Sn4SSe6Te in P3m1, +3% uniaxial strain along [11-20] | HSE06+D3(BJ) | density of states within about 0.4 eV of the Fermi level 0.093 states/eV per atom
Y₈C₂BiSb₃ in Amm2 | BEEF-vdW (remark: doubtful: it includes the strain energy of another functional's geometry) | formation energy -0.78 eV per atom